DFT results

compound & space group & case & method & remark & result \\
\hline
Pb2WMoO8 & I-4 & - & DFT-PBE & - & harmonic mean of the directional hole effective masses 1.540 m_e \\
HgPbSe2 & P3m1 & - & DFT (LDA) & - & harmonic mean of the directional hole effective masses 0.474 m_e \\
Zr2HfSiO8 & I-4 & - & DFT-PBE & - & harmonic mean of the directional hole effective masses 2.180 m_e \\
ordered Hf₀.₅Zr₀.₅O₂ & Cmmm & +1% biaxial strain in the (001) plane & DFT-PBEsol & - & harmonic mean of the directional hole effective masses 2.117 m_e \\
ordered WS₁.₅Te₀.₅ & Imm2 & -1.2% biaxial strain in the (010) plane & PBE+D3(BJ) & - & harmonic mean of the directional hole effective masses 1.248 m_e; total energy per atom referenced to zero strain 4.523 meV per atom; mean in-plane stress (negative in compression) -3.120 GPa \\
monoclinic HfO2 & P21/c & at 9 GPa & DFT-PBE & doubtful & harmonic mean of the directional hole effective masses 1.399 m_e \\
AlGa₂PAs₂ & I4̄m2 & - & DFT-PBE & - & harmonic mean of the directional hole effective masses 0.157 m_e \\
Zr₂ScKO₆ & Amm2 & - & DFT-PBE & - & harmonic mean of the directional hole effective masses 1.880 m_e \\
Sn₄PbS₂Te₃ & I4mm & - & DFT-r2SCAN & doubtful: the gap is so narrow that the bands may be inverted & harmonic mean of the directional hole effective masses 0.180 m_e \\
Al₃YO₆ & C2/m & -1.2% biaxial strain in the (001) plane & GLLB-SC & doubtful & harmonic mean of the directional hole effective masses 1.810 m_e \\
GaIn₂AlAs₄ & P4̄2m & - & DFT-r2SCAN & - & harmonic mean of the directional hole effective masses 0.121 m_e \\
CaCH2O3Cl & C2/m & +1% biaxial strain in the (001) plane & DFT (LDA) & - & harmonic mean of the directional hole effective masses 2.774 m_e \\
AlLu₂LaO₆ & P3m1 & - & DFT-PBE & doubtful & harmonic mean of the directional hole effective masses 5.284 m_e \\
Mo3S5Te & - & sheet, +1% biaxial strain in its plane & GFN1-xTB (tight binding) & - & harmonic mean of the directional hole effective masses 1.388 m_e; total energy per atom referenced to zero strain 1.843 meV per atom; mean in-plane 2D stress (positive = tensile) 0.933 N/m \\
HfZnO3 & R32 & +1.5% uniaxial strain along [0001] & DFT-PBEsol & - & harmonic mean of the directional hole effective masses 1.666 m_e; total energy per atom referenced to zero strain 1.406 meV per atom; uniaxial stress (tension positive) 2.776 GPa \\
NiTiSi & F4̄3m & - & LAK & - & harmonic mean of the directional hole effective masses 0.967 m_e \\